BaSr2FeO5 (space group Immm) / r2SCAN+U (remark: has imaginary modes; may be too low, without LO-TO splitting) / highest phonon frequency ω_max: 539 1/cm
hexagonal Al1 B1 Ba1 F2 O3 (space group No. 190) / r2SCAN meta-GGA / highest phonon frequency ω_max: 1383 1/cm / maximum ωLO(Γ): 1383 1/cm / mean phonon frequency: 453 1/cm / Debye temperature from the first moment of the phonon density of states: 869 K / width of the largest phonon bandgap: 270 1/cm / E_ZPE: 84.2 meV per atom
Mg6MnS8 (space group Fm-3m) / r2SCAN meta-GGA / highest phonon frequency ω_max: 386 1/cm / mean phonon frequency: 234 1/cm / Debye temperature from the first moment of the phonon density of states: 448 K / width of the largest phonon bandgap: 0 1/cm / E_ZPE: 43.4 meV per atom / gravimetric heat capacity at constant volume (298 K): 0.732 J/(g K)
tetragonal N5 Y4 Zr1 (space group No. 87) / r2SCAN meta-GGA / highest phonon frequency ω_max: 570 1/cm / mean phonon frequency: 309 1/cm / Debye temperature from the first moment of the phonon density of states: 592 K / width of the largest phonon bandgap: 0 1/cm / E_ZPE: 57.4 meV per atom / gravimetric heat capacity at constant volume (298 K): 0.395 J/(g K)
SrB2C2 (space group I4/mcm) / r2SCAN meta-GGA / highest phonon frequency ω_max: 1259 1/cm / mean phonon frequency: 592 1/cm / Debye temperature from the first moment of the phonon density of states: 1136 K / width of the largest phonon bandgap: 27 1/cm / E_ZPE: 110.1 meV per atom / gravimetric heat capacity at constant volume (298 K): 0.521 J/(g K)
monoclinic Ca2 O8 Zr3 (space group No. 12) / r2SCAN meta-GGA / highest phonon frequency ω_max: 687 1/cm / maximum ωLO(Γ): 687 1/cm / mean phonon frequency: 344 1/cm / Debye temperature from the first moment of the phonon density of states: 659 K / width of the largest phonon bandgap: 0 1/cm / E_ZPE: 63.9 meV per atom
orthorhombic O7 Ru1 Y3 (space group No. 20) / r2SCAN meta-GGA / highest phonon frequency ω_max: 778 1/cm / mean phonon frequency: 338 1/cm / Debye temperature from the first moment of the phonon density of states: 649 K / width of the largest phonon bandgap: 0 1/cm / E_ZPE: 62.9 meV per atom / gravimetric heat capacity at constant volume (298 K): 0.449 J/(g K)
triclinic Co1 Li2 O8 W2 (space group No. 2) / r2SCAN+U / highest phonon frequency ω_max: 955 1/cm / maximum ωLO(Γ): 954 1/cm / mean phonon frequency: 393 1/cm / Debye temperature from the first moment of the phonon density of states: 755 K / width of the largest phonon bandgap: 14 1/cm / E_ZPE: 73.2 meV per atom